Calculated properties

Task: estimate the DFT-PBE result for rhombohedral Li2VNbO6 (space group R-3).
Answer: theoretical band gap 1.31 eV

Task: estimate the DFT-PBEsol result for V3Si4As2 (space group C222).
Answer: density of states within about 0.2 eV of the Fermi level 0.395 states/eV per atom

Q: What does MACE-MPA-0 (machine-learned potential) give for cubic Nb2CoAl (space group F-43m)?
A: The energy of formation is -0.02 eV per atom.

Q: What does DFT-PBE give for a two-dimensional crystal of WMoS2Te2?
A: The theoretical band gap is 1.19 eV.

Task: estimate the PBE+D3(BJ) result for monoclinic Pt4S3Se3Te2 (space group Pm).
Answer: lattice constant a 4.944 Å, lattice constant b 3.764 Å, lattice constant c 13.01 Å, density 9.384 g/cm³, mean distance to the nearest neighbour 2.482 Å and β of the conventional cell 90.44 °

Q: What does DFT-PBEsol give for hexagonal Pb3Ag3AsP2 (space group P-6)?
A: The theoretical band gap is 0.00 eV.

Task: estimate the DFT-PBEsol result for CoAgGe2 (space group Pmn21) (at 1.5 GPa).
Answer: longest distance from Ag to its first shell of neighbours 2.834 Å and change in volume -1.218 %

Experimentally, AlP (F-43m) has a band gap of 2.45 eV (300 K, indirect).
Q: What does HSE06@PBE give for B3 aluminum phosphide?
A: The theoretical band gap is 2.29 eV.

Task: estimate the PET-OMat-S (machine-learned potential) result for orthorhombic Ga3AlP2As2 (space group Pmm2) (+1% uniaxial strain along [001]).
Answer: energy relative to the unstrained cell 0.574 meV/atom and uniaxial stress, positive in tension 0.821 GPa

Q: What does DFT-PBEsol give for FeMn3Zn4 (space group P4/mmm) (+3% biaxial strain in the (001) plane)?
A: The volume is 12.7 Å³ per atom.

Q: What does DFT-PBE give for a two-dimensional crystal of TiS2 (titanium disulfide)?
A: The lowest optical phonon at the zone centre (negative if imaginary) is 124.0 cm⁻¹.

Q: What does HSEsol give for trigonal SnSi5C6 (space group P3m1) (-4.5% uniaxial strain along [0001])?
A: The theoretical smallest direct gap is 3.220 eV.

Q: What does DFT (LDA) give for monoclinic NbW3S7Se (space group Pm) (+2% biaxial strain in the (001) plane, other dimensions held) (remark: doubtful: the average over energy may be far from the value at the Fermi level itself, and can even change the other way)?
A: The density of states within about 0.4 eV of the Fermi level is 0.229 states/eV per atom.

Task: estimate the DFT (LDA) result for AlB2-type hafnium diboride (space group P6/mmm) (+2.4% biaxial strain in the (0001) plane, other dimensions held).
Answer: lowest optical phonon at the zone centre (negative if imaginary) 439.6 cm⁻¹

Task: estimate the WC result for cubic SrSnNbTiO6 (space group F-43m) (-0.75% biaxial strain in the (001) plane).
Answer: density of states within about 0.2 eV of the Fermi level 0.256 states/eV per atom

Q: What does DFT-PBEsol give for monoclinic LuYTa2O8 (space group C2) (on the lattice of LaYTa2O8)?
A: The theoretical smallest direct gap is 4.143 eV.

Task: estimate the DFT-PBEsol result for monoclinic La2LuYO6 (space group Pm).
Answer: volume 14.4 Å³ per atom

Experiment gives unstrained BN (phase not stated) a band gap of 5.9 eV (298 K).
Q: What does PBE0@PBE give for w-BN (space group P63mc) (+1% uniaxial strain along [0001])?
A: The theoretical band gap is 7.22 eV.

Q: What does DFT-PBEsol give for trigonal ZrMoN2 (space group P-3m1)?
A: The energy of formation is -1.05 eV per atom.

Task: estimate the RPBE result for a two-dimensional crystal of Nb2S3Te (remark: doubtful).
Answer: work function 5.20 eV

Task: estimate the DFT-PBEsol result for BiSbSe3 (space group C2).
Answer: theoretical smallest direct gap 0.645 eV

Task: estimate the DFT (LDA) result for PbZnSSe (space group P-6m2).
Answer: volume 27.1 Å³ per atom

Task: estimate the DFT-PBE result for orthorhombic FeCoPtNi (space group Pmmm) (+0.8% biaxial strain in the (001) plane).
Answer: density of states within about 0.2 eV of the Fermi level 0.718 states/eV per atom, mean Fermi velocity 3.338 10⁵ m/s, spin polarisation near the Fermi level -52.26 %, largest spin moment on one atom 2.916 μB, energy relative to the unstrained cell 1.528 meV/atom and mean in-plane stress, positive in tension 2.461 GPa

Q: What does PET-OMAD-S (machine-learned potential) give for rhombohedral cesium germanium tribromide (+1% biaxial strain in the (0001) plane)?
A: The volume is 33.9 Å³ per atom.